{"compound": "Al3 Ga1 P4", "space_group": "P-43m, No. 215", "system": "Zr incorporated on the Ga sublattice, ordered phase of the alloy", "method": "r²SCAN with HSE06 band edges + a polaron self-interaction correction", "remark": "less sure for a partly filled d or f shell; this method missed its lab check", "transition level ε(+1/0) measured from the VBM [eV]": 1.63, "transition level ε(+1/0) measured down from the CBM [eV]": 0.68}
{"compound": "clean (10-10) surface of GaN", "system": "C atom (bonded to O and 2 C) of intact adsorbed acetylacetone (enol), at a coverage of 1.01/nm²", "method": "PBEsol ΔSCF on r²SCAN+rVV10 geometries", "remark": "its lab check passed, but had no case like this; at best metastable, as a reacted form is lower; less sure, as electrons probably drifted into a level that the hole pulls down", "BE(C 1s) relative to E_vac of the surface prior to adsorption (single-line experimental calibration) [eV]": 291.78}
{"compound": "bare Si0.5Ge0.5(100) slab with surface dimers buckled in a p(2 × 2) pattern", "system": "surface Si atom (bonded to Si and 2 Ge, and to O of the adsorbate; 4.2 Å below the adsorbate-free surface's top heavy atom) beside reacted RuO4 (split into ORu (on Ge and Si), 2 × O (on Ge and Si) and O (on Si)), at a coverage of 0.82/nm²", "method": "HSE06 ΔSCF on r²SCAN+rVV10 geometries", "remark": "its lab check passed, but had no case like this; one random arrangement of the alloy; other products may be lower", "BE(Si 2p3/2) relative to E_vac of the surface prior to adsorption (single-line experimental calibration) [eV]": 105.05, "Si 2p3/2 BE shift from the substrate signal [eV]": 0.83}
{"compound": "PtAl2", "space_group": "Fm-3m", "system": "fluorite-type structure, in shear on (111) along [1-10], other stresses relaxed", "method": "RPBE", "remark": "the same calculation in r2SCAN missed its lab check; in r2SCAN an instability sets in before the peak", "ideal shear strength τ_max (first peak of true stress vs. strain) [GPa]": 2.74}
{"compound": "amorphous hydrogenated silicon-rich nitride (SiN:H) with 13 atomic percent hydrogen (simulation cell Si52N56H16)", "system": "reaction Si-Si + NH3 → Si-NH2 + H-Si of one molecule with one Si-Si bond, one bond (d = 2.37 Å) picked for its low-lying product, attacked Si with 3 N and 1 Si neighbours, leaving Si with 3 N and 1 Si neighbours at 98°, 98°, 117° to the bond", "method": "r²SCAN on r²SCAN+rVV10 geometries", "remark": "not checked against measurements; the glass is a bond-switching model; other bonds change too", "energy of the pre-reaction complex relative to the gas-phase molecule and the bare glass [eV]": 1.48}
{"compound": "N1 Ta1", "space_group": "P-62m, No. 189", "system": "B trapped at a vacancy of N, B in 5-fold Ta coordination", "method": "r²SCAN", "remark": "not checked against measurements", "ZPE-uncorrected E_bind(B_i–vacancy) with attraction taken as positive [eV]": 4.73, "E_b of interstitial B to the vacancy (with ZPE, E_b > 0 for attraction) [eV]": 4.72}
{"compound": "a-Nb2O5", "system": "one H2O molecule, at one cell's bottleneck, in a ring of 8 Nb and 8 O atoms, centred 2.13 Å from the nearest atom of the undisturbed glass, closest contact H to O 1.68 Å", "method": "r²SCAN on r²SCAN+rVV10 geometries", "remark": "not checked against measurements; a learned potential made the glass; for the intact gas, which may also react with the glass; the energy may include a settling of the glass; a lower path may be missing", "activation energy for permeation, from the gas phase to the top of the easiest path through the glass [eV]": 0.30, "activation energy for diffusion, from the most stable site to the top of the easiest path through the glass [eV]": 1.55}
{"compound": "WC", "space_group": "P-6m2", "system": "Ar trapped at a vacancy of C", "method": "r²SCAN", "remark": "not checked against measurements; the small cell strains the interstitial, raising its energy", "log₁₀(N_vac/N_host) for a trapped Ar fraction of 0.5 at T = 100 °C": -106.0, "log₁₀(N_vac/N_host) for a trapped Ar fraction of 0.5 at T = 400 °C": -58.5, "log₁₀(N_vac/N_host) for a trapped Ar fraction of 0.5 at T = 800 °C": -36.4}
{"compound": "Nb2N", "space_group": "P-31m", "system": "dissolved K, rich limits set by the pure elements or spontaneous vacancies, ignoring other compounds", "method": "r²SCAN", "remark": "this method missed its lab check", "Nb-rich equilibrium activation enthalpy of diffusion via V_Nb, with its most stable site as the zero of energy [eV]": 5.88, "equilibrium E_a for Nb-vacancy-assisted diffusion from the ground-state site, N-rich [eV]": 4.31}
{"compound": "monoclinic ZrO2", "system": "complex of Sc incorporated on the Zr sublattice and an O-site vacancy, charge 0, spin 1/2, on the O site with 3 Zr at a mean 2.09 Å, about C1 symmetry, nucleus: Zr with 6 O at 2.04 to 2.26 Å, 3.45 Å from the atom with the most spin", "method": "HSE", "remark": "hardly checked against measurements for such a metal; much of the isotropic part may be the PAW potential's error; the isotropic part is numerically unsure by about 3 MHz; the orbital term is left out, and may be large; the isotropic part lacks core polarization", "⁹¹Zr principal hyperfine coupling constant of smallest magnitude [MHz]": -23.7, "A(⁹¹Zr) principal value (middle in magnitude) [MHz]": -31.2, "largest-magnitude principal value of the ⁹¹Zr hyperfine tensor [MHz]": -61.6}
{"compound": "amorphous multicomponent oxide with In, Ga and Zn cations in a mole ratio of 3:1:1", "system": "H atom (of a hydroxyl; nearest O at 0.982 and 1.97 Å; its O has Ga at 1.99 Å (which has 6 O), In at 2.21 Å (5 O), In at 2.51 Å (6 O)) at interstitial H (charge +1; as a hydroxyl; nearest metals Ga at 2.4 Å, In at 2.6 Å, In at 2.7 Å, Zn at 2.8 Å and In at 3.0 Å)", "method": "LAK on r²SCAN geometries", "remark": "such values missed their lab check, which had only other elements; a learned potential made the glass", "C_Q(²H) [MHz]": 0.241, "quadrupolar asymmetry": 0.10}
{"compound": "(0001)-oriented wurtzite Al0.67Sc0.33N between short-circuited titanium-terminated TiN(111) electrodes", "system": "8 cation planes thick, ordered alloy with zigzag chains of the rarer cation, rock-salt TiN strained to fit the film, abrupt single-domain model, with 1/3 N removed and 1/3 O added for each outermost cation at its top interface, at the bottom electrode", "method": "RPBE on r²SCAN+rVV10 geometries", "remark": "the same calculation in r2SCAN+rVV10 missed its lab check; the electrode is strained by up to 5.6%; includes any change in the interface's bonding", "n-type Schottky barrier for P away from the electrode relative to P toward it [eV]": -1.10}
{"compound": "fcc Ni", "system": "Ag-vacancy complex, ground-state configuration along the migration path", "method": "GGA-PBEsol", "remark": "the same calculation in RPBE missed its lab check", "Ω_rel [Å³]": 2.4}
{"compound": "wurtzite AlN", "space_group": "P63mc", "system": "C on N's site next to a vacancy of Al, net spin 0 μB at charge 0 and 1 μB at charge -1, in a metastable form at charge -1", "method": "r²SCAN", "remark": "it has rearranged away from the named sites; one charge is never the lowest (negative U); the same atoms are lower as another defect; such values missed their lab check", "relaxation energy in charge state 0, from the equilibrium geometry of charge state -1 [eV]": 0.91, "HR factor, q = 0, starting at the q = -1 geometry": 12, "effective phonon energy ħΩ in charge state 0, along the 0/-1 configuration coordinate [meV]": 70, "relaxation energy in charge state -1, from the equilibrium geometry of charge state 0 [eV]": 0.87, "HR factor, q = -1, starting at the q = 0 geometry": 12, "effective phonon energy ħΩ in charge state -1, along the 0/-1 configuration coordinate [meV]": 67}
{"compound": "elementary step AlBrI* → AlBr* + I* on D0₂₃-type ZrAl3(110) with Al termination", "method": "harmonic transition-state theory on rev-vdW-DF2", "remark": "this method missed its lab check on barriers", "log10(k_f/s⁻¹) at 200 °C": 10.9, "log10(k_f/s⁻¹) at 300 °C": 11.2, "log10(k_f/s⁻¹) at 400 °C": 11.4, "log10 of the reverse reaction rate per site in s⁻¹ at unit coverages and 300 °C": 11.6}
{"compound": "the reaction cyclo[C(CH3)CH2CH2CH2CH]* → cyclo[C(CH3)CH2CH2CHCH]* + H* on Si-terminated HfSi(210) (axes b < c < a)", "method": "harmonic transition-state theory on optB88-vdW//rev-vdW-DF2", "remark": "the same calculation in rev-vdW-DF2 missed its lab check on barriers", "log10(k_f/s⁻¹) at 200 °C": 4.3, "log10(k_f/s⁻¹) at 300 °C": 5.9, "log10(k_f/s⁻¹) at 400 °C": 6.9, "log10 of the reverse reaction rate per site in s⁻¹ at unit coverages and 300 °C": 9.6, "log₁₀ of the surface reaction probability per collision from the gas phase at 300 °C": -2.7}
{"compound": "amorphous In-Ga oxide (In:Ga = 3:1)", "system": "In atom (bonded to 6 O; 2.93 Å from the defect) at interstitial H (charge +1; as a hydroxyl; nearest metals In at 2.4 Å, In at 2.4 Å, In at 2.8 Å, In at 2.9 Å and In at 2.9 Å)", "method": "r²SCAN", "remark": "not checked against measurements; a learned potential made the glass; without the cell's charged background, about 0.2 eV higher per unit of positive charge; with the core hole its sign may differ", "In 1s XPS binding energy shift (initial-state approximation) referenced to the mean of all In sites in the defect-free film [eV]": -0.01, "In 1s binding energy shift in the initial-state approximation, relative to the same atom without the defect [eV]": 0.20}
{"compound": "amorphous Ga-Zn oxide (Ga:Zn = 1:2)", "system": "O atom (bonded to 2 Ga and 1 Zn at 1.86 to 1.94 Å), defect-free, quenched sample 6", "method": "HSE06 on r²SCAN geometries", "remark": "such values missed their lab check; a learned potential made the glass", "¹⁷O C_Q [MHz]": 5.10}
{"compound": "a-Ga-Zn-O (cation ratio Ga:Zn = 1:5)", "system": "O atom (bonded to 2 Ga and 1 Zn; 3.75 Å from the defect) at an O vacancy (charge +2; the missing O was bonded to 1 Ga and 3 Zn; nearest metals Ga at 2.0 Å, Zn at 2.1 Å, Zn at 2.6 Å, Zn at 2.7 Å and Ga at 3.2 Å)", "method": "r²SCAN", "remark": "such values missed their lab check; a learned potential made the glass", "¹⁷O C_Q [MHz]": 5.21, "quadrupolar asymmetry": 0.48}
{"compound": "4H-SiC", "system": "complex of B incorporated on the Si sublattice and Ga incorporated on the Si sublattice, 4H polytype, charge -1, spin 1/2, on the hexagonal site of Si and the hexagonal site of Si, about C1 symmetry, nucleus: Si with 4 C at 1.89 to 1.90 Å, 1.89 Å from the atom with the most spin", "method": "HSE", "remark": "the isotropic part lacks core polarization", "²⁹Si principal hyperfine coupling constant (smallest in magnitude) [MHz]": 21.6, "²⁹Si principal hyperfine coupling constant (intermediate in magnitude) [MHz]": 25.3, "²⁹Si HF tensor principal value A_ii (largest in magnitude) [MHz]": 26.6}
{"compound": "Si vacancy near the Si/Si0.75Ge0.25(001) interface, with the Si pseudomorphic", "system": "7.6 Å deep in Si0.75Ge0.25 from interface 1, site coordinated by 1 Ge and 3 Si", "method": "HSE", "remark": "one site in one model; this method missed its lab check; includes rebonding", "vertical CTL from q = -1 to q = -2 with respect to the Si0.75Ge0.25 VBM [eV]": 1.08, "E_rel (q: -1 → -2, after the vertical transition) [eV]": 0.28, "vertical CTL from q = -2 to q = -1 with respect to the Si0.75Ge0.25 VBM [eV]": 0.51, "E_rel (q: -2 → -1, after the vertical transition) [eV]": 0.30, "configuration coordinate displacement ΔQ for the -1/-2 transition [amu^½ Å]": 8.0}
{"compound": "W_Ga near the a-Al2O3/a-InGaZnO4 interface", "system": "5-coordinated site (all O) in amorphous InGaZnO4, 0.6 Å away from interface 2", "method": "HSE", "remark": "one site in one model; one charge is only metastable; the glass itself may hold the carrier; an unsure charge correction; includes rebonding", "vertical transition level relative to the a-InGaZnO4 valence band maximum, q = +1 → +2 [eV]": 0.66, "E_rel (q: +1 → +2, after the vertical transition) [eV]": 2.64, "configuration coordinate displacement ΔQ for the +2/+1 transition [amu^½ Å]": 16.9}
{"compound": "rhombohedral LaAlO3", "space_group": "R-3c", "system": "Ru migration by the interstitial mechanism, path: the lowest for long-range travel, charge +1", "method": "GGA-PBEsol", "remark": "rough, as the host's stress is far from linear; a rival form or path lies close; the supercell may bias an open shell's anisotropy; an unconfirmed saddle; depends on the cell's size; not checked against measurements", "minimum eigenvalue of ΔP_ij = P_ij(saddle) − ⟨P_ij(ground state)⟩, averaged over orientations, P being the elastic dipole tensor (positive for expansion) [eV]": -8.6, "ΔP_2 (ΔP_1 ≤ ΔP_2 ≤ ΔP_3), principal values of the saddle-point elastic dipole minus the orientation-averaged ground-state dipole, positive = expansive [eV]": 7.8, "ΔP_max, largest principal elastic dipole of the transition state after subtracting the orientation-averaged ground-state dipole (positive for dilatation of the crystal) [eV]": 16.4}
{"compound": "monoclinic HfO2", "system": "Mn incorporated on the Hf sublattice, q = -2, 5 unpaired spins", "method": "HSE", "separation between manganese and its 4th closest neighboring oxygen atom [Å]": 2.23, "bond-stretching force constant k between Mn and its 4th closest O atom [eV/Å²]": 1.1, "separation between manganese and its 5th closest neighboring oxygen atom [Å]": 2.32, "bond-stretching force constant k between Mn and its 5th closest O atom [eV/Å²]": -0.3, "separation between manganese and its 6th closest neighboring oxygen atom [Å]": 2.32, "bond-stretching force constant k between Mn and its 6th closest O atom [eV/Å²]": -0.1}